Calculated properties

Compound	Symmetry	Case	Functional	Remark	Result
AsCsZn	#12	-	HSE12s	-	calculated VBM–CBM gap 1.71 eV
Nb2W2O11	R-3m	sheet, 2 layers	HSE06+D3	-	calculated Eg^dir 3.805 eV
HfPt4S2Se8	#8	2D sheet, 2-layer slab	HSE06+D3(BJ)	doubtful	ionisation energy 5.64 eV
Co3SiTi2	#194	(10-10) surface plane, film thickness 8.3 Å	HISS	doubtful: it includes the strain energy of another functional's geometry	specific surface energy 2.93 J/m^2
GeNaP	#186	neutral H_i defect, 24-atom supercell, referenced to the pure elements	LDA	doubtful: it includes the strain energy of another functional's geometry	defect formation energy 0.46 eV
ScAuZnAl	F-43m	(110) surface, 11.4 Å film	GGA-PBEsol	-	calculated VBM–CBM gap 0.00 eV
C6NH6Br3	#11	S_Br defect (site 1 of 3), sublattice concentration 1/6	r2SCAN+D3(BJ)	-	unit-cell edge length a 8.276 Å; unit cell dimension b 6.481 Å; length of lattice vector c 8.454 Å; average distance from the impurity site to its closest neighbour 1.697 Å; volumetric strain based on volume per atom -0.761 %
HgSe2Te2Zn3	#160	-	LDA	doubtful: it includes the strain energy of another functional's geometry	formation energy -0.39 eV per atom
BaSbO3	C2/m	-	HSE	-	strong optical absorption onset E_onset at 10 μm⁻¹ 2.584 eV; reflectance R at λ = 589 nm 21.25 %; refractive index n (λ = 589 nm) 2.711; extinction coefficient k at 589 nm 0.000; refractive index n (λ = 193 nm) 2.237; extinction coefficient k at 193 nm 0.481
Pb4SSeTe2	#12	(010) surface plane, film thickness 4.4 Å	r²SCAN	-	E_vac − E_CBM 3.24 eV
C2GeInMo4	#187	Cl_C defect, sublattice concentration 1/8	HSE	-	energy of substitution 2.91 eV
HfN2Ti	#141	neutral Va_Hf defect, 32 atoms per supercell	r²SCAN	-	mean outward relaxation of the nearest neighbours around the defect 0.054 Å; maximum host-atom displacement Δr_max 0.126 Å
MgSc2Si2	P4/mbm	Mn substituting for Sc, 1 in 12	PBEsol+DMFT	-	largest lasting magnetic moment of any d shell in the paramagnetic regime 3.468 μ_B; maximum instantaneous local moment of a d shell 3.629 μ_B
Cu6GeZn5	#10	-	r²SCAN	-	density of states N(E) averaged over approximately EF ± 0.4 eV 0.226 states/eV per atom
AuPd3	#139	(100) surface plane, film thickness 7.9 Å	r2SCAN+SOC	doubtful: it includes the strain energy of another functional's geometry	specific surface energy 1.64 J/m^2
S3TeW2	#12	2D sheet, 4-layer slab	HISS	-	calculated VBM–CBM gap 1.33 eV
Cd2HgSe6Zn3	#156	neutral Zn_i defect, 36 atoms per supercell	RS-DDH	-	calculated largest gap near EF 0.495 eV; calculated energy of the lowest unoccupied state relative to the highest occupied state 0.495 eV
PdNi2Sn4	C2/m	(001) surface, 10.1 Å film	r²SCAN	-	work function φ 4.36 eV
Ag2In3Sn2	#12	(110) surface plane, film thickness 8.4 Å	GGA-PBEsol	doubtful: the cells may differ in a second way, such as a distortion that only some of them made, so their differences needn't come from the stated change	specific surface energy 0.47 J/m^2
Rh2S3	#60	(010) surface plane, film thickness 11.9 Å	r²SCAN	-	E_vac − E_CBM 5.57 eV
IrRhW2	#123	-	GGA-PBEsol	-	bulk modulus B 342 GPa
Ag8In2Mg	#12	(100) surface plane, film thickness 13.9 Å	r²SCAN	-	mean nearest-neighbour (NN) spacing 2.863 Å; geometric slab thickness excluding atomic radii 13.63 Å; minimum atomic pair distance r_min 2.840 Å
Ru5AuGa6	Immm	(001) surface, 19.1 Å film	GGA-PBEsol	-	work function φ 4.88 eV
GaNi2Ti2	#127	(100) surface plane, film thickness 10.0 Å	r2SCAN+rVV10	-	specific surface energy 2.64 J/m^2